According to r2SCAN+rVV10, one Ar atom in non-crystalline SiCN hydrogenated to 39 at.% H (cell formula Si36N22C28H54) (static structure, most stable location in one simulation box, center-to-nearest-atom distance in undisturbed glass: 2.36 Å, shortest contact: Ar···H 2.39 Å) (remark: the glass is a bond-switching model) has a highest harmonic vibrational wavenumber of the guest in the rigid glass of 100 1/cm, a 2nd highest harmonic vibrational wavenumber of the guest in the rigid glass of 90 1/cm and a 3rd highest harmonic normal-mode frequency of the gas species with the glass network fixed of 80 1/cm.
At the r2SCAN+rVV10 level, one CO molecule in densified amorphous SiO2 (at one cell's bottleneck, in a ring of 7 Si and 7 O atoms, centred 1.92 Å from the nearest atom of the undisturbed glass, closest contact O to O 2.35 Å, at the transition state) (remark: the glass is a bond-switching model) shows a highest harmonic vibrational wavenumber of the guest in the rigid glass of 2160 1/cm, a 2nd highest harmonic vibrational wavenumber of the guest in the rigid glass of 360 1/cm, a 3rd highest harmonic normal-mode frequency of the gas species with the glass network fixed of 310 1/cm, a 4th highest harmonic frequency from the guest-only partial Hessian of 290 1/cm and a 5th highest harmonic frequency from the guest-only partial Hessian of 200 1/cm.